Computed values

[r²SCAN+rVV10] anatase TiO2 co-doped with 1 Pb and 2 Ta on Ti sites per 16 formula units, lowest-energy config. found, stress σ = 0 (remark: this method missed its lab check; the rutile cell can't hold a distortion that may lower it; these methods wrongly put other TiO2 phases below rutile): total energy with respect to the rutile phase = -3.2 meV per formula unit